{"compound": "Sr₂AlTaO₆ (strontium aluminum tantalate)", "space_group": "#123", "system": "uniaxial strain ε = +0.5% along [100]", "method": "PBEsol", "unit-cell edge length c [Å]": 7.782, "calculated density [g/cm³]": 6.623, "mean NN distance [Å]": 2.078, "shortest Sr nearest-neighbour distance [Å]": 2.580, "longest Sr–X distance (X = first-shell neighbor) [Å]": 2.962, "average strain perpendicular to the loading direction [%]": -0.111}
{"compound": "Ti2Si2MoC5", "space_group": "R3m", "system": "-0.5% biaxial strain in the (10-10) plane", "method": "PBE", "unit-cell edge length c [Å]": 40.83, "calculated density [g/cm³]": 4.274, "mean NN distance [Å]": 1.946, "shortest Si nearest-neighbour distance [Å]": 1.874, "longest Si–X distance (X = first-shell neighbor) [Å]": 1.947, "perpendicular strain ε_⊥ along the (101̄0) normal [%]": 0.397}
{"compound": "SnGe9", "space_group": "R3m", "system": "-3.6% uniaxial strain along [1-100]", "method": "PBEsol", "unit-cell edge length c [Å]": 50.32, "calculated density [g/cm³]": 5.441, "mean NN distance [Å]": 2.457, "shortest Ge nearest-neighbour distance [Å]": 2.443, "longest Ge–X distance (X = first-shell neighbor) [Å]": 2.638}
{"compound": "SrFI", "space_group": "#129", "method": "PBE", "remark": "doubtful", "unit-cell edge length c [Å]": 9.945, "expt.": "a = 4.253, c = 8.833 Å (PbFCl type)"}
{"compound": "HfMoN₂", "space_group": "#164", "system": "under biaxial strain of -1% in the (101̄0) plane", "method": "PBE", "unit-cell edge length c [Å]": 5.737, "calculated density [g/cm³]": 11.56, "mean NN distance [Å]": 2.220, "shortest N nearest-neighbour distance [Å]": 2.210, "longest N–X distance (X = first-shell neighbor) [Å]": 2.252, "perpendicular strain ε_⊥ along the (101̄0) normal [%]": 0.733}
{"compound": "CaBe2Ge2-type SrPt₂As₂", "system": "uniaxial strain ε = -1.5% along [100]", "method": "PBE", "unit-cell edge length c [Å]": 10.01, "calculated density [g/cm³]": 10.19, "mean NN distance [Å]": 2.702, "shortest As nearest-neighbour distance [Å]": 2.519, "longest As–X distance (X = first-shell neighbor) [Å]": 2.621, "average strain perpendicular to the loading direction [%]": 0.566}
{"compound": "AuHO", "space_group": "#39", "system": "under biaxial strain of -0.8% in the (100) plane", "method": "PBE+D3(BJ)", "unit-cell edge length c [Å]": 5.645, "calculated density [g/cm³]": 9.449, "mean NN distance [Å]": 1.361, "shortest H nearest-neighbour distance [Å]": 0.987, "longest H–X distance (X = first-shell neighbor) [Å]": 0.987}
{"compound": "Li₂MnFeO₄", "space_group": "#3", "system": "under biaxial strain of -1.5% in the (001) plane", "method": "PBE", "remark": "doubtful", "unit-cell edge length c [Å]": 4.368, "longest O–X distance (X = first-shell neighbor) [Å]": 2.203, "perpendicular strain ε_⊥ along the (001) normal [%]": 1.753}